formula & symmetry & case & method & remark & formation energy [eV atom⁻¹] \\
\hline
trigonal CdSnS & P3m1 & - & DFT (r2SCAN) & - & -0.2 \\
monoclinic Sc$_{2}$C$_{2}$N$_{4}$O & C2/c & - & r2SCAN+rVV10 & doubtful: it includes the strain energy of another functional's geometry & -1.4 \\
Ta2Mo4C3 & C2/m & C2/m order with 39% unlike pairs & PET-OMat-S (machine-learned potential) & - & -0.3 \\
orthorhombic HfPd$_{6}$Al & Amm2 & - & BLYP & doubtful: it includes the strain energy of another functional's geometry & -0.7 \\
CaNi2O3 & Immm & - & DFT-PBEsol & - & -1.4 \\
monoclinic Sc$_{5}$Pb$_{4}$ & C2/m & - & rVV10 & doubtful: it includes the strain energy of another functional's geometry & -0.3 \\
hexagonal ScAuSn & P-62m & - & DFT-PBEsol & - & -0.7 \\
rhombohedral Ta$_{3}$WO$_{6}$ & R3 & - & TM & doubtful: it includes the strain energy of another functional's geometry & -1.9 \\